Computed values

Within GGA-PBEsol, LaVMo2 [P2/m] is found to have a density of 8.319 g/cm³, a mean distance to the nearest neighbour of 2.598 Å, a lattice constant a of 2.990 Å, a lattice constant b of 3.832 Å, a lattice constant c of 6.736 Å and a β of the conventional cell of 99.17 °.
Within GGA-PBEsol, HfNbAlC [P-3m1] is found to have a density of 8.416 g/cm³, a mean distance to the nearest neighbour of 2.374 Å, a lattice constant a of 3.172 Å, a lattice constant c of 14.06 Å and a mean distance from the Hf site to its 3 nearest neighbours of 2.226 Å.
Within GGA-PBE, Sn3N4 [I-43d] is found to have a density of 6.393 g/cm³, a mean distance to the nearest neighbour of 2.076 Å, a lattice constant a of 7.538 Å and a mean distance from the Sn site to its 4 nearest neighbours of 2.076 Å. Experimentally, Sn3N4 (γ, spinel, Fd-3m) has a density of 7.42 g/cm³.
PbSnS2 [Fd-3m] was studied in GGA-PBEsol, where its density equals 6.576 g/cm³, its mean distance to the nearest neighbour equals 2.892 Å and its lattice constant a equals 11.64 Å. Measurements on PbSnS2 (teallite, Pnma) find a density of 6.36 g/cm³ (measured on mineral).
Within GGA-PBEsol, TiWAl6 [P4/mmm] is found to have a density of 5.412 g/cm³, a mean distance to the nearest neighbour of 2.682 Å, a lattice constant a of 3.793 Å, a lattice constant c of 8.395 Å and a mean distance from the Ti site to its 12 nearest neighbours of 2.777 Å.
NbTaN2 [P-3m1] was studied in GGA-PBEsol, where its density equals 11.80 g/cm³, its mean distance to the nearest neighbour equals 2.215 Å, its lattice constant a equals 2.899 Å, its lattice constant c equals 5.839 Å and its mean distance from the Nb site to its 6 nearest neighbours equals 2.233 Å.
BiPO4 [I4_1/amd] was studied in GGA-PBE, where its density equals 6.208 g/cm³, its mean distance to the nearest neighbour equals 1.712 Å, its lattice constant a equals 7.224 Å, its lattice constant c equals 6.231 Å and its mean distance from the Bi site to its 8 nearest neighbours equals 2.464 Å. Experimentally, BiPO4 (P21/m) has a density of 6.323 g/cm³.
Sc2O3 [R-3c] was studied in GGA-PBEsol, where its density equals 3.957 g/cm³, its mean distance to the nearest neighbour equals 2.060 Å, its lattice constant a equals 5.322 Å, its lattice constant c equals 14.15 Å and its mean distance from the Sc site to its 6 nearest neighbours equals 2.123 Å. Experiment gives Sc2O3 (cubic, Ia-3) a density of 3860 kg/m³.